Computed values

wadeite-type HfK$_{2}$O$_{9}$Si$_{3}$
functional: a fit to the RPA's screening (on r²SCAN's bands)
range-separation parameter: 1.39 Å⁻¹

α-LiNOSi
functional: a fit to the RPA's screening (on r²SCAN's bands)
range-separation parameter: 1.40 Å⁻¹

As$_{4}$BeCdSn$_{2}$ in #82
functional: a fit to the RPA's screening (on r²SCAN's bands)
range-separation parameter: 1.18 Å⁻¹